{"formula": "hexagonal Fe6Ge2B", "sg": "P-62m", "xc": "r2SCAN", "D(EF) [per eV per atom]": 0.51}